At the transition-state theory on HSE06-D3(BJ)//r²SCAN+rVV10 level, the reaction O-[C4H12NSi]* + Ru(EtCp)(dmpd) → O-Ru(EtCp)* + [C4H12NSi]dmpd (Ru(EtCp)(dmpd) = (2,4-dimethylpentadienyl)(ethylcyclopentadienyl)ruthenium) at a full inhibitor layer of bis(dimethylamino)dimethylsilane (bound by SiMe2(NMe2)2 + H* → SiC4H12N* + C2H7N; 0.7 per nm²) on methylated amorphous SiO₂ with 2.8 Si-CH₃/nm² and 1.4 OH/nm² (model of SiOCH) (1.45 nm² cell, gas at 10 Pa) (remark: not checked against measurements; a higher saddle may lie on the way; one patch of a glass that a learned potential made; the slab may have a lower form; with estimated vibrations) shows a log10 of the first-order rate constant for reaction of the adsorbed species, in s⁻¹, at 250 °C of -19.5.
At the ωB97M-V/SMD//B3LYP-D4 with 12 explicit outer waters and a learned potential's vibrations level, the aqueous conversion of [Co(CH2N5)(OH)(H2O)3] (trigonal bipyramidal, quartet, ligand bound by 1 ring N) to [Co(CH2N5)(OH)(H2O)4] (octahedral, quartet, ligand bound by 1 ring N) (balanced by liquid water; ligand, in any protonation state: 5-aminotetrazolate) (remark: not checked against measurements; unsure by about 10 kJ/mol) shows a standard-state Gibbs free energy change (25 °C) of 4.0 kJ/mol.
At the rev-vdW-DF2 level, the reaction NH2* + NH* → NH3* + N* on N/Ti-terminated TiN(100) (remark: not checked against measurements) shows a reaction energy for separately adsorbed reactants and products of 0.68 eV.
According to DFT-r2SCAN, the Σ17 (410)[001] symmetric tilt grain boundary in bcc Nb (remark: may depend on the cell's size) has a shortest Nb–Nb interatomic distance of 2.53 angstrom.
At the detailed balance with unit sticking on r²SCAN+rVV10//rev-vdW-DF2 level, Ti(N(CH3)2)4 adsorbed on Si-terminated C54-TiSi2(111) (remark: the same calculation in rev-vdW-DF2 missed its lab check on binding energies) shows a common logarithm of the desorption rate coefficient k_des in s⁻¹ at 200 °C of 2.3, a common logarithm of the desorption rate coefficient k_des in s⁻¹ at 300 °C of 5.8 and a common logarithm of the desorption rate coefficient k_des in s⁻¹ at 400 °C of 8.2.
At the HSE06-D3(BJ)//r²SCAN+rVV10 level, H2 adsorbed on amorphous Si3N4 with 4.3 NH2 and 4.3 NH per nm², carrying the product of N-H* + RuCp2 → N-Ru(C5H5)* + CpH (1.16 nm² cell) (remark: not checked against measurements; one patch of a glass that a learned potential made; the reference surface relaxed to a lower form; the slab has a lower form) shows an adsorption energy for molecular (undissociated) adsorption, negative if favourable of -0.11 eV.
At the r²SCAN-D4/SMD//B3LYP-D4 level, Si–Si bond scission by HF₂⁻ in water for the silicon model cluster SiH₂(SiH₃)–SiH₃ (3 further explicit waters, etchant at 1 mol/L, associative path) (remark: this method missed its lab check; in ωB97M-V/SMD it lies below a neighboring minimum, so is no barrier from that side) shows a Gibbs energy at 25 °C of the third activated complex (formation of the Si–F bond and transfer of hydrogen) taking the separated reactants as zero of 103.0 kJ/mol.
According to r²SCAN+rVV10, an inhibitor layer of pentanenitrile (bound by BuCN → C5H8N* + ½ H2) on clean tungsten (110) surface (1.48 nm² cell) (remark: this method missed its lab check on layers' densities and losses) has a differential reaction energy per molecule between coverages of 0 and 0.7 nm⁻² of -3.46 eV, a differential reaction energy per molecule between coverages of 0.7 and 1.3 nm⁻² of -3.69 eV, a differential reaction energy per molecule between coverages of 1.3 and 2 nm⁻² of -3.62 eV, a differential reaction energy per molecule between coverages of 2 and 2.7 nm⁻² of -2.41 eV and a differential reaction energy per molecule between coverages of 2.7 and 3.4 nm⁻² of -0.72 eV.
According to DFT-r2SCAN, cadmium-doped GaAs (F-43m) with a dopant concentration of 8.1×10²⁰ atoms/cm³ (3.7% of the gallium replaced) (periodic array of neutral dopants, at the undoped r2SCAN lattice, no spin-orbit coupling) (remark: not checked against measurements) has a hole Fermi energy E_v − E_F of the undoped host at equal hole density in the rigid-band approximation of 0.251 eV and an electronic density of states at E_F from the undoped band structure, held rigid with the same number of valence band holes of 5.1e+21 per eV per cm³.
At the r²SCAN+rVV10 level, atomic O adsorbed on bare In0.5Ga0.5As(110) (coverage 0.69 per nm²) (remark: the alloy is an ordered stand-in; a bond of the surface opens) shows a shortest O(adsorbate)-Ga(surface) bond length of 1.80 angstrom and a shortest O(adsorbate)-As(surface) bond length of 1.80 angstrom.
At the CCSD(T)//PBE0-D3(BJ) level, gaseous MoO2Br2 (10 Pa in 100 Pa of N2) (remark: not checked against measurements) shows a log10 of the equilibrium share of formula units existing as monomer at 100 °C of 0.0, a log10 of the equilibrium share of formula units existing as monomer at 200 °C of 0.0, a log10 of the equilibrium share of formula units existing as monomer at 300 °C of 0.0 and a log10 of the equilibrium share of formula units existing as monomer at 400 °C of 0.0.
According to ωB97M-V//ωB97X-D3(BJ), gaseous TeO2Br (name: bromodioxotellurium) has an energy of the optimised anion relative to the vertically formed anion of -0.31 eV.
At the RPBE//rev-vdW-DF2 level, the reaction Ir(C2H4)2(Cp)* + O* → Ir(cyclo[CCHCHCHCH])(C2H4)2* + OH* on Ir(111) (remark: this method puts whole depositions too far uphill) shows a reaction energy for separately adsorbed reactants and products of -1.42 eV.
According to HSE06 (partly with r²SCAN force constants) + T-matrix and Boltzmann transport, Sr_Si in 4H-CSi [#186] (4H polytype, quasi-cubic (k) Si site, charge -2, no free-carrier scattering, 1e20 defects/cm³, averaged over directions) (remark: the same calculation in r2SCAN missed its lab check on dopants that give free carriers; may not be converged in the phonon mesh; from a small supercell, whose images affect the defect strongly) has a lattice thermal conductivity at 300 K with defect scattering from the mass difference only of 214 W m-1 K-1.
According to DFT-PBEsol, hydrogen at the coincidence-lattice interface of molybdenum (110) with the tantalum-terminated (0001) face of WC-type TaN (one solute atom per 1.05 nm², matched at 15:14 surface cells, rotated by 0.4°, TaN strained by 1.4% and -0.7%) (remark: the same calculation in r2SCAN missed its lab check; an idealized interface, with no sites tried inside the TaN) has a Rice-Wang change in work of separation per solute atom, solute on the Mo fracture surface (negative if embrittling) of -0.50 eV.
At the harmonic transition-state theory on r²SCAN+rVV10//rev-vdW-DF2 level, the elementary step CH₃CH* → CH₃* + CH* on IrAl(110) with mixed Al/Ir termination (remark: the same calculation in rev-vdW-DF2 missed its lab check on barriers) shows a log10 k_f(200 °C) in s⁻¹ of -1.1, a log10 k_f(300 °C) in s⁻¹ of 1.4, a log10 k_f(400 °C) in s⁻¹ of 3.1 and a lg(k_rev/s⁻¹) at 300 °C, site-normalised, unit coverages of 2.0.